DFT results

intermetallic Ti5NbIr6 (Immm); DFT (r2SCAN); density: 13.72 g cm⁻³; E_compound − E_competing phases: -21 meV per atom; cohesion energy: 6.96 eV per atom; DOS(E_F): 0.49 per eV per atom
Bi7Ge8IrTe20 (P3m1), non-spin-polarized; r²SCAN+D4; density: 7.16 g cm⁻³
intermetallic UFeGa (P-62m), non-spin-polarized; DFT (r2SCAN); density: 12.65 g cm⁻³; cohesion energy: 4.33 eV per atom; DOS(E_F): 1.138 per eV per atom
Au6InAl2 (I4/mmm); r²SCAN+rVV10; density: 14.61 g cm⁻³; E_compound − E_competing phases: 38 meV per atom; cohesion energy: 3.90 eV per atom; DOS(E_F): 0.25 per eV per atom
potassium palladium oxide K2PdO2 (Immm); DFT (r2SCAN); density: 4.48 g cm⁻³; E_compound − E_competing phases: -75 meV per atom; cohesion energy: 3.48 eV per atom [measured: density = 4.436 g/cm³ (X-ray density, X-ray diffraction)]
PdSn3 (Cmce); DFT (r2SCAN); density: 8.36 g cm⁻³; E_compound − E_competing phases: 50 meV per atom; cohesion energy: 3.67 eV per atom; DOS(E_F): 0.38 per eV per atom
tantalum monoboride (I41/amd); DFT (r2SCAN); density: 14.18 g cm⁻³; cohesion energy: 7.94 eV per atom; DOS(E_F): 0.22 per eV per atom [measured: TaB (CrB type, Cmcm): density = 14.29 g/cm³ (X-ray)]
barium thulium zinc oxide BaTm2ZnO5 (Pnma); hybrid DFT (HSE06); density: 8.61 g cm⁻³; E_compound − E_competing phases: 21 meV per atom
NbF4 (I4/mmm); r²SCAN+rVV10; density: 4.29 g cm⁻³; E_compound − E_competing phases: 20 meV per atom; cohesion energy: 5.29 eV per atom [measured: density = 4.01 g/cm³ (powder, directly observed density)]
HfGa (Fm-3m); DFT (r2SCAN); density: 10.32 g cm⁻³; cohesion energy: 4.79 eV per atom; DOS(E_F): 0.626 per eV per atom
intermetallic Ag3InBi2 (Cmcm); r²SCAN+rVV10; density: 9.76 g cm⁻³; E_compound − E_competing phases: 116 meV per atom; cohesion energy: 2.80 eV per atom; DOS(E_F): 0.35 per eV per atom
intermetallic Zr8In (Cmcm), non-spin-polarized; r²SCAN+rVV10; density: 6.81 g cm⁻³; cohesion energy: 5.71 eV per atom; DOS(E_F): 0.71 per eV per atom
strontium gallium oxide Sr3Ga2O6 (R3); DFT (r2SCAN); density: 4.61 g cm⁻³; E_compound − E_competing phases: 34 meV per atom; cohesion energy: 5.16 eV per atom
Zn2Sn2SbP3 (C2); DFT (r2SCAN); density: 4.92 g cm⁻³; E_compound − E_competing phases: 34 meV per atom; cohesion energy: 2.97 eV per atom
Ce3P2Te (P-3m1); DFT (r2SCAN); density: 5.91 g cm⁻³; E_compound − E_competing phases: -8 meV per atom; cohesion energy: 5.30 eV per atom; DOS(E_F): 0.34 per eV per atom
intermetallic GdMg2Ir (Cmcm); r²SCAN+rVV10; density: 7.72 g cm⁻³; E_compound − E_competing phases: 27 meV per atom; cohesion energy: 4.33 eV per atom; DOS(E_F): 0.54 per eV per atom
PbSb2O6-type manganese antimonate; r²SCAN+U; density: 5.96 g cm⁻³; E_compound − E_competing phases: 27 meV per atom
titanium zinc oxide Ti4Zn2O (C2/m); DFT (PBEsol); density: 5.81 g cm⁻³; E_compound − E_competing phases: 40 meV per atom; DOS(E_F): 1.03 per eV per atom
CdGaBO4 (I-4); DFT (r2SCAN); density: 5.20 g cm⁻³; E_compound − E_competing phases: 9 meV per atom; cohesion energy: 5.12 eV per atom
copper zirconium selenide CuZr4Se8 (F-43m); DFT (r2SCAN); density: 5.47 g cm⁻³; E_compound − E_competing phases: 25 meV per atom; cohesion energy: 5.04 eV per atom; DOS(E_F): 0.31 per eV per atom
erbium cobalt silicide ErCoSi (Pnma); DFT (r2SCAN); density: 8.70 g cm⁻³; E_compound − E_competing phases: 16 meV per atom; DOS(E_F): 0.65 per eV per atom
CaHfN2 (R-3m), no spin; DFT (r2SCAN); density: 7.88 g cm⁻³; cohesion energy: 6.32 eV per atom
Ca2Ni16Ga (R3m); DFT (r2SCAN); density: 7.63 g cm⁻³; E_compound − E_competing phases: 29 meV per atom; cohesion energy: 4.37 eV per atom; DOS(E_F): 1.02 per eV per atom
Zr16C (P-3m1), no spin; DFT (r2SCAN); density: 6.37 g cm⁻³; cohesion energy: 5.90 eV per atom; DOS(E_F): 0.626 per eV per atom